Crystal & Symmetry & Case & Theory & Calculated E_gap [eV] \\
\hline
orthorhombic GeSc2SeTe3 & Imm2 & (001) in-plane biaxial strain of -2.4% & GGA-PBE & 0.2 \\